Computed values

[PET-OMat-S (machine-learned potential)] AgInSn (Cm): G_Hill = 6.31 GPa, Hill Young's modulus E_H = 18.11 GPa, polycrystalline Poisson's ratio ν (Hill average) = 0.435, longitudinal wave velocity of the polycrystalline aggregate = 2.651 km s⁻¹, S-wave velocity of the polycrystalline material = 0.896 km s⁻¹, θ_D from elastic constants = 105.1 K
[PET-OMAD-S (machine-learned potential)] SrZnHgAl₂ (Cmcm, #63): G_Hill = 29.84 GPa, Hill Young's modulus E_H = 76.50 GPa, highest Γ-point phonon frequency of the simulation cell = 259.8 cm⁻¹, excess enthalpy over a mechanical mixture of I4/mmm SrZn₂Al₂ and I4/mmm SrHg₂Al₂ = -6.274 meV atom⁻¹, polycrystalline Poisson's ratio ν (Hill average) = 0.282, longitudinal wave velocity of the polycrystalline aggregate = 3.937 km s⁻¹
[PBEsol] YBiS3 (P21/m): G_Hill = 28.01 GPa, Hill Young's modulus E_H = 73.09 GPa, highest Γ-point phonon frequency of the simulation cell = 310.0 cm⁻¹, polycrystalline Poisson's ratio ν (Hill average) = 0.305, longitudinal wave velocity of the polycrystalline aggregate = 4.218 km s⁻¹, S-wave velocity of the polycrystalline material = 2.235 km s⁻¹
[PBEsol] CsBeBr₃ (C2/m, #12): G_Hill = 4.42 GPa, Hill Young's modulus E_H = 11.48 GPa, highest Γ-point phonon frequency of the simulation cell = 535.8 cm⁻¹, polycrystalline Poisson's ratio ν (Hill average) = 0.300, longitudinal wave velocity of the polycrystalline aggregate = 1.988 km s⁻¹, S-wave velocity of the polycrystalline material = 1.063 km s⁻¹
[SevenNet-0 (machine-learned potential)] Mg₆SnPbNF (F4̄3m, #216): G_Hill = 22.39 GPa, Hill Young's modulus E_H = 59.60 GPa, C11 = 83.33 GPa, C12 = 46.39 GPa, C44 = 25.47 GPa, polycrystalline Poisson's ratio ν (Hill average) = 0.331
[PET-OMat-S (machine-learned potential)] ScPdGa (P6̄m2, #187): G_Hill = 34.50 GPa, Hill Young's modulus E_H = 92.36 GPa, C11 = 189.8 GPa, C12 = 117.4 GPa, C13 = 59.30 GPa, C33 = 95.72 GPa
[PET-MAD-S 1.6 (machine-learned potential)] LaTi₂Ir₂ (I4/mmm, #139): G_Hill = 36.41 GPa, Hill Young's modulus E_H = 99.07 GPa, C11 = 182.3 GPa, C12 = 103.0 GPa, C13 = 72.08 GPa, C33 = 205.5 GPa
[SevenNet-0 (machine-learned potential)] Fe₄Ga₄SiGe (C2/m, #12) (remark: not the ground state): G_Hill = 26.21 GPa, Hill Young's modulus E_H = 72.13 GPa, highest Γ-point phonon frequency of the simulation cell = 334.6 cm⁻¹, excess enthalpy over a mechanical mixture of P3̄m1 Fe₂Ga₂Ge and P3̄m1 Fe₂Ga₂Si = -4.906 meV atom⁻¹, polycrystalline Poisson's ratio ν (Hill average) = 0.376, longitudinal wave velocity of the polycrystalline aggregate = 4.273 km s⁻¹
[MACE-MPA-0 (machine-learned potential)] NbHf2SiC4 (P3m1): G_Hill = 38.68 GPa, Hill Young's modulus E_H = 106.2 GPa, C11 = 187.0 GPa, C12 = 113.7 GPa, C13 = 109.8 GPa, C33 = 220.9 GPa
[PET-OMAD-S (machine-learned potential)] Ti₃SnC (Pm3̄m, #221): G_Hill = 64.74 GPa, Hill Young's modulus E_H = 169.6 GPa, C11 = 260.8 GPa, C12 = 92.91 GPa, C44 = 54.37 GPa, polycrystalline Poisson's ratio ν (Hill average) = 0.310
[PET-OMAD-S (machine-learned potential)] WMo₂AlN₄ (P3m1, #156): G_Hill = 53.66 GPa, Hill Young's modulus E_H = 150.1 GPa, C11 = 281.7 GPa, C12 = 191.7 GPa, C13 = 214.4 GPa, C33 = 537.7 GPa
[PET-OMat-S (machine-learned potential)] Ta2RhPd (P4/mmm): G_Hill = 69.08 GPa, Hill Young's modulus E_H = 186.7 GPa, C11 = 367.5 GPa, C12 = 98.47 GPa, C13 = 156.0 GPa, C33 = 326.5 GPa
[PET-MAD-S 1.6 (machine-learned potential)] YInN₂ (Pmn2₁, #31): G_Hill = 37.63 GPa, Hill Young's modulus E_H = 102.3 GPa, polycrystalline Poisson's ratio ν (Hill average) = 0.359, longitudinal wave velocity of the polycrystalline aggregate = 5.493 km s⁻¹, S-wave velocity of the polycrystalline material = 2.576 km s⁻¹, θ_D from elastic constants = 336.0 K
[PET-MAD-S 1.6 (machine-learned potential)] Sc₂Pd₂ZnAu (Amm2, #38): G_Hill = 39.29 GPa, Hill Young's modulus E_H = 104.8 GPa, polycrystalline Poisson's ratio ν (Hill average) = 0.334, longitudinal wave velocity of the polycrystalline aggregate = 4.156 km s⁻¹, S-wave velocity of the polycrystalline material = 2.074 km s⁻¹, θ_D from elastic constants = 268.8 K
[PET-OMAD-S (machine-learned potential)] AlPSSe₃ (P1, #1): G_Hill = 14.29 GPa, Hill Young's modulus E_H = 35.70 GPa, polycrystalline Poisson's ratio ν (Hill average) = 0.249, longitudinal wave velocity of the polycrystalline aggregate = 3.403 km s⁻¹, S-wave velocity of the polycrystalline material = 1.968 km s⁻¹, θ_D from elastic constants = 223.9 K
[PET-MAD-S 1.6+D3(BJ) (machine-learned potential)] Ca₂PtSe (P4/mmm, #123): G_Hill = 27.71 GPa, Hill Young's modulus E_H = 70.29 GPa, C11 = 90.60 GPa, C12 = 51.88 GPa, C13 = 14.61 GPa, C33 = 112.1 GPa
[LDA] Sr2WO5 (C2/c): G_Hill = 59.94 GPa, Hill Young's modulus E_H = 152.9 GPa, polycrystalline Poisson's ratio ν (Hill average) = 0.275, longitudinal wave velocity of the polycrystalline aggregate = 5.457 km s⁻¹, S-wave velocity of the polycrystalline material = 3.039 km s⁻¹, θ_D from elastic constants = 417.6 K
[PET-OMAD-S (machine-learned potential)] MgNbSb (P4/nmm, #129) (remark: doubtful: the cell is unstable against strain in DFT): G_Hill = 23.23 GPa, Hill Young's modulus E_H = 63.57 GPa, C11 = 98.91 GPa, C12 = 93.95 GPa, C13 = 44.85 GPa, C33 = 160.3 GPa
[PET-OMat-S (machine-learned potential)] MnSiO₃ (R3̄, #148): G_Hill = 81.12 GPa, Hill Young's modulus E_H = 211.5 GPa, polycrystalline Poisson's ratio ν (Hill average) = 0.304
[PET-OMAD-S (machine-learned potential)] HgZn₄SeTe₄ (Cm, #8): G_Hill = 20.10 GPa, Hill Young's modulus E_H = 52.95 GPa, polycrystalline Poisson's ratio ν (Hill average) = 0.317, longitudinal wave velocity of the polycrystalline aggregate = 3.465 km s⁻¹, S-wave velocity of the polycrystalline material = 1.794 km s⁻¹, θ_D from elastic constants = 197.0 K
[PET-MAD-S 1.6 (machine-learned potential)] TiNbMoP3 (R3): G_Hill = 118.3 GPa, Hill Young's modulus E_H = 286.1 GPa, C11 = 259.4 GPa, C12 = 85.98 GPa, C13 = 109.0 GPa, C33 = 380.6 GPa
[r2SCAN] HfS₂ (Fd3̄m, #227): G_Hill = 33.80 GPa, Hill Young's modulus E_H = 82.57 GPa, C11 = 81.42 GPa, C12 = 33.42 GPa, C44 = 42.52 GPa, polycrystalline Poisson's ratio ν (Hill average) = 0.222
[PET-MAD-S 1.6 (machine-learned potential)] Ca₃Au₂ (P3̄m1, #164): G_Hill = 18.10 GPa, Hill Young's modulus E_H = 47.23 GPa, C11 = 62.22 GPa, C12 = 28.08 GPa, C13 = 30.18 GPa, C33 = 60.97 GPa
[PET-OMAD-S (machine-learned potential)] Ge₂SnTe₃S (Cm, #8): G_Hill = 14.21 GPa, Hill Young's modulus E_H = 37.31 GPa, highest Γ-point phonon frequency of the simulation cell = 237.1 cm⁻¹, excess enthalpy over a mechanical mixture of C2/m Ge₂SnTe₄ and C2/m Ge₂SnS₄ = 8.166 meV atom⁻¹, polycrystalline Poisson's ratio ν (Hill average) = 0.312, longitudinal wave velocity of the polycrystalline aggregate = 2.986 km s⁻¹